Computed values

At the r2SCAN level, an In atom (bonded to 5 O and 1 H; to 6 O without the defect; 2.20 Å from the defect) at an O vacancy holding one H (charge +1; as H on metal; the missing O was bonded to 3 In; nearest metals In at 2.0 Å, In at 2.3 Å, In at 2.3 Å, Zn at 3.0 Å and In at 3.4 Å) in amorphous In-Zn mixed oxide with a molar In-to-Zn ratio of 5:1 (remark: such values missed their lab check, which had only other elements; a learned potential made the glass) shows a quadrupole coupling C_Q of ¹¹⁵In of -328 MHz and a field-gradient asymmetry η of 0.28.